Computed values

Task: estimate the ωB97M-V/SMD//B3LYP-D4 result for the second intermediate in the aqueous cleavage of the Zn-O bond of Zn(OH)(H2O)2-OIn(OH)2(H2O) (a cluster model of an oxide of In, Ga, Zn or Sn, such as IGZO or ITO) by HF2⁻ (3 further explicit waters, etchant at 1 mol/L, a path on which the metal first binds the new group; at this point: with the bond whole and a new group other than water on the metal).
Answer: Zn(central)–O(leaving) Wiberg index 0.17, IAO net charge q(Zn) of the central atom 1.59 e and q_IAO(leaving O) -1.02 e

Q: What does LAK on r2SCAN geometries give for an O atom (of a hydroxyl; neighbours Ga at 1.95 Å (which has 4 O), Zn at 1.96 Å (4 O), In at 2.43 Å (5 O); H at 1.082 Å; 1.08 Å from the defect) at interstitial H (charge -1; as a hydroxyl; nearest metals Zn at 2.4 Å, Ga at 2.5 Å, In at 2.6 Å, In at 2.7 Å and In at 2.8 Å) in amorphous InGaZnO_x (In/Ga/Zn molar ratio 5/1/3) (remark: such values missed their lab check; a learned potential made the glass; metals trap two of the electrons, and in HSE06 such forms are almost never as stable as charge +1; the sign means little, as η is near 1)?
A: The ¹⁷O C_Q is 1.85 MHz and the EFG asymmetry parameter η is 0.90.

Q: What does RPBE//rev-vdW-DF2 give for the (10-13) surface of VSi2 (P6222) (outer planes as cut: V/Si2/Si/V2 at depths of 0.0/0.3/0.6/0.9 Å) (remark: not checked against measurements)?
A: The surface energy per unit area (at mid-range chemical potentials) is 2.27 J/m².

Task: estimate the PBEsol on HSE06 geometries result for a Ga vacancy with added H (charge +1; spin moment 1 μB; 2.8 Å into the amorphous InGaZnO4 from the interface; nearest its centre are H at 0.7 Å, O at 1.5 Å and O at 1.9 Å) in a stack of amorphous SiO2 on amorphous InGaZnO4 (remark: atoms' shifts narrowly missed their lab check; one small model of the interface; includes a wider rearrangement of the stack).
Answer: defect-induced initial-state O 1s binding-energy shift for one atom 3.5 Å from the defect center (2nd highest value among 3 site types at that distance) 0.14 eV, initial-state O 1s BE shift due to the defect for the atom with the highest of 3 distinct values 3.5 Å from its center 0.21 eV, defect-induced initial-state O 1s binding-energy shift for one atom 3.6 Å from the defect center (lower-valued of 2 site types at that distance) 0.06 eV, initial-state O 1s core-level shift (CLS) in binding energy due to the defect for a single atom at 3.6 Å from its centre (higher in value of 2 inequivalent sites there) 0.45 eV, defect-induced initial-state Ga 2p core-level shift for one atom 3.7 Å from the defect center 0.56 eV and defect-induced initial-state O 1s core-level shift for one atom 3.9 Å from the defect center 0.21 eV